DFT results

Crystal; Space group; System; Functional; Remark; Result
clean GaAs(110) slab; -; "surface Ga atom (bonded to 3 As, and to F of the adsorbate; 0.3 Å below the adsorbate-free surface's top heavy atom; one of 4 alike) beside reacted SF6 (split into F3S (with no bond to the surface) and 3 × F (on Ga)), surface coverage 0.74 nm⁻²"; HSE06 ΔSCF on r2SCAN+rVV10 geometries; "its lab check passed, but had no case like this; other products may be lower"; Ga 2p3/2 BE shift from the substrate signal 0.40 eV
non-crystalline In–Ga–Zn oxide with [In]:[Ga]:[Zn] = 2:1:2; -; mean spectrum of 8 random O atoms, no defects, quench #6, broadening = 1 eV, energy calibrated to expt. ZnO peak; r2SCAN with half a core hole; "not checked against measurements; a learned potential made the glass"; "O K-edge absorption intensity at the top of peak 1 of 2 (as a cross section) 0.92 Mb; oxygen K-edge photoabsorption cross section at peak 2 of 2 0.87 Mb"
non-crystalline In–Ga–Zn oxide with [In]:[Ga]:[Zn] = 5:1:6; -; nearest metal to an H on metal at interstitial H (charge -1); HSE06 on r2SCAN geometries; "such values missed their lab check, which had only other elements; a learned potential made the glass; some sites include a lasting rearrangement of the glass; most sites probably have a lower form"; "mean abs(C_Q) of ¹¹⁵In over 9 sites where the atom is In 215 MHz; magnitude of the ¹¹⁵In NQCC C_Q, lowest of 9 In-occupied sites 172 MHz; ¹¹⁵In C_Q magnitude (max. of 9 In sites) 261 MHz; standard deviation (1σ) of the magnitude of the ¹¹⁵In quadrupolar coupling constant C_Q over 9 In sites 31 MHz"
ceria (CeO2); Fm-3m; Sc on Ce's site next to a vacancy of O, charge +1, atom: O with 4 Ce at 2.32 to 2.38 Å, 4.5 Å from the defect; HSE06 ΔSCF on r2SCAN geometries; such values missed their lab check; O 1s core-level shift (CLS) referenced to the ideal bulk crystal 0.22 eV
(111)-oriented TiN with one NH on every N site of the next growth layer; -; "surface N atom (bonded to H and 3 Ti, and to Ti of the adsorbate; level with the adsorbate-free surface's top heavy atom; one of 2 alike) beside the adsorbed product of the step N-Ti(NEtMe)3* + NH3 → N-Ti(NH2)(NEtMe)2* + HNEtMe (earlier: Ti(NEtMe)4 binds at N-H and loses NEtMe as HNEtMe), surface coverage 1.08 nm⁻²"; r2SCAN on r2SCAN+rVV10 geometries; "an idealized termination; the product may have lower forms"; "initial-state Bader charge of N (no core hole) -1.54 e; final-state Bader charge of N, including the core-hole charge -1.39 e; full span of initial-state N 1s XPS shifts within the set of like atoms (highest − lowest) 0.14 eV"
a shorted capacitor of tetragonal (P4mm) PbZr0.5Ti0.5O3 (001) between Ag(001) electrodes; -; 16 cation planes thick, ending in (Zr,Ti)O2 below and PbO above, ordered alloy, fcc Ag strained to fit the film, single domain; r2SCAN+rVV10; not checked against measurements; "principal strain ε_min of the electrode constrained to the film lattice (negative if compressive) -2.4 %; major principal strain imposed on the electrode to fit the film (positive in tension) -2.4 %"
non-crystalline In–Ga–Zn oxide with [In]:[Ga]:[Zn] = 10:1:1; -; "In atom (bonded to 4 O; to 5 O without the defect; 2.46 Å from the defect) at an O vacancy (charge 0; the missing O was bonded to 2 In, 1 Ga and 1 Zn; nearest metals In at 1.4 Å, Ga at 1.7 Å, In at 2.5 Å, Zn at 2.6 Å and In at 3.5 Å)"; r2SCAN; "not checked against measurements; a learned potential made the glass; with the core hole its sign may differ"; "initial-state chemical shift of the In 1s binding energy from its mean in the defect-free film 0.06 eV; defect-induced initial-state shift in the In 1s binding energy of the same atom 0.27 eV"
TaSi2; P6_222, no. 180; Nb impurity, chemical-potential range limited by precipitation of the pure elements or by vacancies forming spontaneously, without other compounds as competing phases; r2SCAN; "this method missed its lab check; this route is in doubt"; "equilibrium activation energy for diffusion by the Ta vacancy mechanism, relative to its most stable site (Ta-rich limit) 9.08 eV; equilibrium activation energy Q for diffusion via Ta vacancies in the Si-rich limit, measured from its lowest-energy site 7.70 eV"
TiSi2; Cmcm; C trapped at a vacancy of Ti, C next to 3 Si and 2 Ti; PBEsol on rescaled r2SCAN geometries; not checked against measurements; "binding energy of interstitial carbon to the vacancy excluding ZPE (positive for attraction) 0.58 eV; zero-point-corrected vacancy binding energy E_bind of interstitial C (ZPE from r2SCAN, positive when binding is favorable) 0.58 eV"
inward diffusion of N at the Al-terminated γ-TiAl(110) surface; -; indices of the four-atom cell, the most weakly bound atom of an adsorbed layer of 4.4 N atoms/nm² (3 per cell), with the others left on the surface, from its most stable site up to 2.15 Å deep to that 2.15 to 5 Å deep; RPBE + harmonic transition-state theory on rescaled rev-vdW-DF2 geometries and vibrations; "not checked against measurements; the shallow and deep sites lie at nearly one depth"; "common logarithm of the first-order rate constant (s⁻¹) at 200 °C -8.1; common logarithm of the first-order rate constant (s⁻¹) at 300 °C -4.4; common logarithm of the first-order rate constant (s⁻¹) at 400 °C -1.8"
zircon-type ZrSiO4; -; Y–La complex (YZr–LaZr), minimum-energy configuration at every charge state; HSEsol; not checked against measurements; "relaxation volume in charge state -1 with the Fermi level at the valence band maximum 24.6 Å^3; ΔV_rel (q = -1, EF = EC) 20.6 Å^3"
(101)-oriented alpha-cristobalite SiO2 with 4.9 Q3 Si-OH surface sites per nm²; -; "band of the symmetric Al-O stretch of OH bonded to Al (mixed with the Al-O stretch of O bonded to Al and Si; bend of OH bonded to Al; one mode per cell) at the reacting site before the step Al-O-H* + Hf(NMe2)4 → Al-O-Hf(NMe2)3* + HNMe2 (earlier: AlMe3 monomer binds at O-H and loses Me as CH4, then H2O replaces the grafted group's Me with OH, releasing CH4 (twice)), supercell cross-section 1.6 nm²"; rev-vdW-DF2; "not checked against measurements; less sure, as it couples to atoms that were held"; IR intensity per cell from the dynamic dipole normal to the surface 33 km/mol
CH3N(CH2)CH2CH(CH3)O* dissociating to CH3NCH2CH(CH3)O* + CH2* on Al/Cu-terminated θ-CuAl2 (101); -; -; r2SCAN+rVV10//rev-vdW-DF2; "not checked against measurements; the surface itself rearranges"; reaction energy with each species adsorbed separately -0.51 eV
the aqueous cleavage of the Si-Br bond of Si(SiH3)3-Br (a cluster model of silicon after a halogen's etch) by OH⁻; -; no further explicit waters, etchant at 1 mol/L, direct path with no adduct; r2SCAN-D4/SMD//B3LYP-D4; "this method missed its lab check; the change with temperature is unreliable; rough, as its top isn't a saddle; with so few waters the barrier may be far off"; log10(k_Eyring/s⁻¹) per bond at 80 °C with 1 mol/L etchant 9.6
non-crystalline In–Ga–Zn oxide with [In]:[Ga]:[Zn] = 2:1:3; -; "O atom (bonded to 4 Zn; 3.29 Å from the defect) at an O vacancy (charge +2; the missing O was bonded to 2 In and 2 Zn; nearest metals Zn at 1.8 Å, In at 2.6 Å, Zn at 2.6 Å, In at 2.7 Å and In at 3.4 Å)"; r2SCAN; "such values missed their lab check; a learned potential made the glass; includes a lasting rearrangement of the glass"; "¹⁷O NMR quadrupolar coupling parameter C_Q 2.85 MHz; EFG asymmetry parameter η 0.55"
β-Si3N4; P63/m; Re on Si's site, charge 0, spin 1/2, about Cs symmetry, nucleus: Re with 5 N at 1.89 to 2.58 Å, part of the defect and with the most spin; DD-PBE0 on HSE06 geometries; "transition-metal guests' couplings missed their lab check; the orbital term is left out, and may be large"; anisotropic ¹⁸⁷Re hyperfine constant b (A∥ = a + 2b) -223 MHz